First-principles data

- MgZrN$_2$(11$\bar{2}$0) slab (R$\bar{3}$m), film thickness 6.4 Å: r2SCAN+rVV10 (remark: doubtful: it includes the strain energy of another functional's geometry) surface energy per unit area 2.69 J/m2
- NbWS$_3$Se, neutral W vacancy defect ($\mathrm{Vac_{W}}$) in a sheet, 36-atom cell, chemical potentials of the pure elements: PET-OMat-S (machine-learned potential) defect formation enthalpy ΔH$_f$ 5.40 eV
- ZrO$_2$ (Ccce), La replacing Zr ($\mathrm{La_{Zr}}$), +1.5% (110) epitaxial strain, dopant fraction 1/8: GGA-PBE unit cell dimension a 5.214 angstrom, b-axis length 5.200 angstrom, lattice parameter c 5.359 angstrom, avg. dopant–NN distance (4 neighbors) 2.404 angstrom, per-atom volume change ΔV/V$_0$ 2.464 %
- HfZrS$_3$Te (P3m1), vanadium replacing Hf, substituted fraction x = 1/4: PET-OMAD-S (machine-learned potential) (remark: doubtful: it includes the strain energy of another functional's geometry) substitutional energy 3.15 eV
- Nb$_2$O$_5$(010) slab (Pmmn), film thickness 19.3 Å: r2SCAN+rVV10 ionization potential (IP) 6.09 eV; vs experiment: Nb2O5 (phase not stated): ionisation energy = 7.79 eV
- Si$_7$C (R3), Al replacing C ($\mathrm{Al_{C}}$), substituted fraction x = 1/4: RPBE (remark: doubtful: it includes the strain energy of another functional's geometry) substitutional energy -0.38 eV
- Pb$_2$ZrTiO$_6$ (P4mm), Hf replacing Zr ($\mathrm{Hf_{Zr}}$), substituted fraction x = 1/4: r²SCAN calculated maximum bandgap in the neighbourhood of the Fermi energy 2.835 eV, calculated occupied-unoccupied gap 2.835 eV
- PdNb2O3S3 (Cm): PBE+D3(BJ) volume 15.7 Å³/atom